ordered Al<sub>0.25</sub>In<sub>0.5</sub>Ga<sub>0.25</sub>As<sub>0.5</sub>Sb<sub>0.5</sub> in Pmm2, no. 25; r²SCAN (remark: doubtful: it includes the strain energy of another functional's geometry); E<sub>f</sub>: -0.31 eV atom⁻¹
Co<sub>4</sub>GeMn<sub>2</sub>Sb in R-3m, no. 166; PET-OMat-S (machine-learned potential); E<sub>f</sub>: -0.17 eV atom⁻¹
FeGe<sub>2</sub>LaMn in I-4m2, no. 119; PET-OMat-S (machine-learned potential); E<sub>f</sub>: -0.48 eV atom⁻¹
AlGaInSb<sub>3</sub> in P3m1, no. 156; LAK; E<sub>f</sub>: -0.27 eV atom⁻¹